DFT results

Within hybrid DFT (HSE06), Sr2Ca2Sb2S in I4/mmm (+4.5% shear strain between [001] and [110]) is found to have an effective mass of electrons of 0.28 m_e. Within N12, AlIn3N4 in Amm2 is found to have an effective mass of electrons of 0.11 m_e. CdHfN2 in No. 141 was studied in LAK, where its effective mass of electrons equals 0.24 m_e. Within DFT (r2SCAN), Ba2Lu2O5 in No. 46 (ε_biax = -0.75% in the (100) plane) is found to have an effective mass of electrons of 0.53 m_e. Pb7S5SeTe in No. 160 was studied in DFT (r2SCAN) (remark: doubtful), where its effective mass of electrons equals 0.18 m_e. Within DFT (r2SCAN), Mg2PtO4 in Cmmm (remark: doubtful) is found to have an effective mass of electrons of 0.74 m_e. Within r2SCAN+D3(BJ), C22H12Se4 in No. 2 is found to have an effective mass of electrons of 1.97 m_e. C6Br6 in P21/c was studied in r2SCAN+D3(BJ), where its effective mass of electrons equals 0.74 m_e. sodium bismuth sulfide in No. 166 was studied in DFT (PBEsol), where its effective mass of electrons equals 0.23 m_e. InAl2GaP3As in No. 6 was studied in DFT (PBEsol) (remark: doubtful), where its effective mass of electrons equals 0.17 m_e. Within DFT (PBEsol), MgPb4SSe4 in No. 87 (ε_biax = -1% in the (001) plane) is found to have an effective mass of electrons of 0.19 m_e. carbon dioxide in No. 136 was studied in DFT (LDA), where its effective mass of electrons equals 1.60 m_e. Within DFT (r2SCAN), TeSeO4 in No. 46 (ε_biax = -3% in the (100) plane) is found to have an effective mass of electrons of 0.46 m_e. Within WC, Cd2MgWO6 in No. 14 (remark: doubtful) is found to have an effective mass of electrons of 0.73 m_e. Within hybrid DFT (HSE06), C8H6CrS4 in No. 2 is found to have an effective mass of electrons of 1.67 m_e. As measured, unstrained KTaO3 (perovskite, Pm-3m) has an electron mass of 0.8 m_e (density-of-states, Seebeck coefficient). cubic potassium tantalate (+2% biaxial (110) strain at constant perpendicular cell length) was studied in DFT (LDA), where its effective mass of electrons equals 0.38 m_e. Within PBEsol+D3(BJ), CaBeSbH in P3m1 is found to have an effective mass of electrons of 0.51 m_e. MgZn2HgSe4 in No. 82 was studied in DFT (PBEsol), where its effective mass of electrons equals 0.08 m_e. CdZn4Se3Te2 in Cm was studied in r2SCAN+rVV10, where its effective mass of electrons equals 0.11 m_e. C4Cl4S3 in P-1 (at 2 GPa) was studied in r2SCAN+D3(BJ), where its effective mass of electrons equals 1.60 m_e. Within mTASK, In2O6BrCl in R3m is found to have an effective mass of electrons of 0.80 m_e. Within WC, Cs3SF in No. 221 is found to have an effective mass of electrons of 0.27 m_e. Measurements on unstrained WO3 (P21/c) find an electron mass of 0.9 m_e (298 K, approximate value). Within DFT (PBEsol), orthorhombic tungsten trioxide in No. 60 (ε_biax = -2% in the (001) plane) (remark: doubtful) is found to have an effective mass of electrons of 0.37 m_e. HfZrSnO6 in No. 107 was studied in DFT (PBEsol), where its effective mass of electrons equals 0.30 m_e. sodium peroxide in No. 64 was studied in WC, where its effective mass of electrons equals 0.95 m_e. Within DFT (r2SCAN), K3BBi2 in No. 15 (remark: doubtful) is found to have an effective mass of electrons of 0.73 m_e. Within PBEsol+D3(BJ), C4H6Te2 in Fdd2 (remark: doubtful) is found to have an effective mass of electrons of 3.30 m_e. Within HSE06+D3, C18H12N4 in No. 2 (ε_biax = +3% in the (001) plane) is found to have an effective mass of electrons of 1.72 m_e. BaLu2O4 in No. 227 was studied in DFT (r2SCAN), where its effective mass of electrons equals 0.40 m_e. C22H12S4 in No. 2 (at 2 gigapascals) was studied in SCC-DFTB+LJ (tight binding) (remark: doubtful), where its effective mass of electrons equals 3.19 m_e. AgCd2AlS4 in No. 121 was studied in DFT (r2SCAN), where its effective mass of electrons equals 0.20 m_e. RbYbO2 in No. 166 was studied in mBJ, where its effective mass of electrons equals 0.63 m_e.